## Rh(111) on TiO2(101) (rutile structure)
r2SCAN+rVV10 results
remark: this method failed a lab check: a work of adhesion's change between two substrates
work of separation W_sep: 1.52 J m-2
work of adhesion Wad (at most 2γ_metal): 1.52 J m-2
Young–Dupré contact angle: 116 deg